At the HSE06 level, the Mg₃RhCu₂ (110) surface in No. 123 (8.9 Å thin film) shows a computed VBM–CBM gap of 0.00 eV. At the HSE06 level, the ZrNb₂WN₄ (112̄0) surface in No. 156 (4.5 Å thin film) shows a computed VBM–CBM gap of 0.00 eV. At the DD-RSH-CAM level, Lu₂SiGeO₇ in No. 8 shows a computed VBM–CBM gap of 8.02 eV. At the r2SCAN level, the Ni₇Al (100) surface in No. 139 (7.0 Å thin film) shows a computed VBM–CBM gap of 0.00 eV. According to HLE17, the (100) surface of TiPdAu2 in Pmmn (7.0 Å film) has a computed VBM–CBM gap of 0.00 eV. According to LDA, the WMoGe₂Si₂ (010) surface in No. 38 (6.9 Å thin film) has a computed VBM–CBM gap of 0.00 eV. According to HISS, the (001) surface of molybdenum disilicide (MoSi₂) in No. 62 (16.7 Å thin film) has a computed VBM–CBM gap of 0.00 eV. At the r2SCAN+rVV10 level, the RbLiCl₂ (100) surface in No. 129 (7.1 Å thin film) shows a computed VBM–CBM gap of 5.51 eV. At the HISS+SOC level, In₃NSb₂ in No. 119 shows a computed VBM–CBM gap of 0.00 eV. At the HSE06 level, the Fe₂PtNi (100) surface in No. 119 (3.7 Å thin film) shows a computed VBM–CBM gap of 0.00 eV. According to HSE06, BaSr₂S₃ in No. 15 has a computed VBM–CBM gap of 3.32 eV. According to vdW-DF3-opt1, the (110) surface of TiPdNiAl in F-43m (12.8 Å film) has a computed VBM–CBM gap of 0.00 eV. According to r2SCAN+SOC, ScZr2Au6 in C2/m has a computed VBM–CBM gap of 0.00 eV. According to SCAN+rVV10, MnTe in F-43m has a computed VBM–CBM gap of 0.68 eV. As measured, MnTe (zincblende, F-43m) has a band gap of 3.2 eV (film, s-p bandgap, MBE epilayer, optical reflectance). According to HSEsol, the Y₂ZrAs₃ (110) surface in No. 139 (5.6 Å thin film) has a computed VBM–CBM gap of 0.00 eV. According to r2SCAN, Si₃Ge₄ in No. 12 has a computed VBM–CBM gap of 0.77 eV. At the r2SCAN level, a (001) surface slab of Au₅Zn₂Ga₂ (film thickness ~10 Å, plane indexed on the ordered lattice, Pt replacing the outermost Au atoms) shows a computed VBM–CBM gap of 0.00 eV. According to vdW-DF, the Zr₃NbC₂N₂ (112̄0) surface in No. 166 (6.4 Å thin film) has a computed VBM–CBM gap of 0.00 eV. According to mTASK, MgScHfFe in No. 99 has a computed VBM–CBM gap of 0.00 eV. At the HSE06 level, the (010) surface of NiAsS in Pca21 (11.2 Å film) shows a computed VBM–CBM gap of 0.00 eV. At the HSEsol level, the (010) surface of CsNa2H3 in Immm (9.5 Å film) shows a computed VBM–CBM gap of 3.88 eV. At the TPSS level, Zr₆SnGeSi₂ in No. 38 shows a computed VBM–CBM gap of 0.00 eV. At the HSE06 level, the WCo₅Pt₆ (010) surface in No. 65 (11.3 Å thin film) shows a computed VBM–CBM gap of 0.00 eV. At the HSE06 level, Zr₂ZnSi in No. 38 shows a computed VBM–CBM gap of 0.00 eV. At the HSE06 level, the V₅Ru₂Fe (100) surface in No. 139 (4.1 Å thin film) shows a computed VBM–CBM gap of 0.00 eV. According to optB88-vdW, a (110) film of MgRuGa (about 14 Å thick, with In for the outermost Ga) has a computed VBM–CBM gap of 0.00 eV. At the HSE12s+SOC level, the LaRhNiSnSb (100) surface in No. 129 (4.4 Å thin film) shows a computed VBM–CBM gap of 0.00 eV. At the HISS level, the Fe₃RhCo₂ (110) surface in No. 123 (4.0 Å thin film) shows a computed VBM–CBM gap of 0.00 eV. At the r2SCAN level, the V₈Ni (100) surface in No. 139 (13.0 Å thin film) (remark: doubtful) shows a computed VBM–CBM gap of 0.00 eV. According to rSCAN, Zn2Si in Fm-3m has a computed VBM–CBM gap of 0.00 eV. According to HSE06, AuCu3-type YbSn₃ (remark: 4f levels left out) has a computed VBM–CBM gap of 0.00 eV. According to r2SCAN+SOC, Ta3Pt4 in I4/mmm has a computed VBM–CBM gap of 0.00 eV.